First-principles data

Ti3Nb2Al2C3 (space group R-3m, rhombohedral) by LDA → D(E) averaged from about 0.4 eV below to about 0.4 eV above E_F 0.368 states/eV per atom